Calculations on a neutral Te vacancy (next to 1 V and 2 Zr) in a sheet of ZrVTe4 (36-atom cell) with PBEsol yield an electronic density of states near the Fermi level (within about 0.4 eV) of 0.595 states/eV per atom, a spin polarization ratio near the Fermi energy of 33.13 % and a maximum local spin moment of 1.595 μB. Calculations on a (110)-oriented Cr1 Zn3 Zr4 surface (P4/mmm, #123) (9.3 Å thick layer) with PBEsol yield an electronic density of states near the Fermi level (within about 0.2 eV) of 0.929 states/eV per atom, a spin polarization ratio near the Fermi energy of -16.92 % and a maximum local spin moment of 2.054 μB.